Task: estimate the PBEsol result for a neutral Zr-site vacancy (V_Zr) in cubic Laves phase ZrW2 (24-site supercell).
Answer: mean outward shift of the defect site's first shell of neighbours -0.009 Å and largest shift of a host atom 0.023 Å

Task: estimate the r2SCAN result for Cl on the Se site (Cl_Se) (next to 1 Hf and 2 Ta) in a sheet of HfTaSe4 (-3% in-plane biaxial strain, 4.17% Cl doping).
Answer: density of states within about 0.4 eV of the Fermi level 0.237 states/eV per atom

Task: estimate the PBE result for Li2FeCoP2 (No. 115).
Answer: lattice constant a 3.673 Å and lattice constant c 5.836 Å

Task: estimate the r2SCAN+D3(BJ) result for an ultrathin sheet of AlOCl (No. 59) (1 ML).
Answer: electron affinity 1.3 eV

Task: estimate the r2SCAN+D4 result for rock salt NaF.
Answer: calculated band gap 7.3 eV
Experiment gives it a band gap of 11.6 eV (NaCl structure).

Q: What does PBEsol give for Fe2PtPd (No. 47) (remark: without LO-TO splitting)?
A: The highest zone-center phonon is 244 cm-1.

Q: What does PBEsol give for SnSiO4 (No. 20)?
A: The static dielectric constant is 5.

Task: estimate the PBEsol result for Ag4BrCl3 (No. 221).
Answer: mean electronic relative permittivity 5.707, long-wavelength refractive index (mean over directions) 2.389 and birefringence (extraordinary less ordinary index) 0.000

Q: What does rigid-ion Morse (force field) give for SnGe2O6 (No. 5)?
A: The bulk modulus is 9 GPa.

Task: estimate the HSEsol result for the B3SbAs2(010) surface (No. 44) (15.7-Å-thick slab).
Answer: calculated band gap 0.6 eV

Task: estimate the r2SCAN+D3(BJ) result for an ultrathin sheet of CdZnCl2Br2 (No. 8) (1 ML).
Answer: ionization potential 7.6 eV

Q: What does PBEsol give for the (110) surface of Fe2PtNi (Pmmm) (6.4 Å film)?
A: The work function is 5.1 eV.

Q: What does PBE give for LuYIr6B2C2 (No. 187)?
A: The density of states within about 0.4 eV of the Fermi level is 0.380 states/eV per atom.

Task: estimate the PBE result for a (001)-oriented surface of reidite (ZrSiO4) (10.6-Å-thick slab).
Answer: surface energy 0.8 J/m2

Q: What does PBEsol+D3 give for the MgZnNF(11-20) surface (No. 187) (3.5-Å-thick slab)?
A: The ionization potential is 5.2 eV.

Task: estimate the vdW-DF-cx result for NaTlGa2Te4 (No. 97).
Answer: volume 29 Å³/atom

Q: What does PET-OMAD-S (machine-learned potential) give for the InGa4P3As2(010) surface (No. 8) (4.0-Å-thick slab)?
A: The surface energy is 0.6 J/m2.

Q: What does HSE06@PBE give for the (110) surface of Rb2SiF6 (Fm-3m) (6.1 Å film)?
A: The ionization potential is 9.8 eV.

Q: What does PBEsol give for Sb on the Sn site (Sb_Sn) in wurtzite SnC (on 1 of 18 sublattice sites)?
A: The substitution energy is 1.8 eV.

Q: What does PBE+D3(BJ) give for P on the S site (P_S) (site 5 of 8) in NbWMo2S8 (No. 1) (on 1 of 24 sublattice sites) (remark: doubtful)?
A: The density of states within about 0.4 eV of the Fermi level is 0.290 states/eV per atom.

Task: estimate the PBE result for MnRuP2 (Pmc21).
Answer: density of states within about 0.2 eV of the Fermi level 0.550 states/eV per atom, spin polarisation near the Fermi level -23.53 % and largest spin moment on one atom 0.308 μB

Task: estimate the r2SCAN result for Cd on the Na site (Cd_Na) (site 2 of 3) in NaAgCl2 (No. 156) (doped with 11.1% cadmium).
Answer: largest spin moment on one atom 0.343 μB

Task: estimate the LDA result for the CdZn4Se5(100) surface (No. 119) (6.2-Å-thick slab).
Answer: ionization potential 5.7 eV

Task: estimate the PBEsol result for Fe on the Al site (Fe_Al) in InAlN2 (No. 156) (ε_biaxial = +1.6%, strain plane (0001) in the ordered-cell basis, doping level 1/9).
Answer: lattice constant a 3.360 Å, lattice constant c 5.400 Å, mean distance from the doped site to its 4 nearest neighbours 2.030 Å and change in volume per atom 0.059 %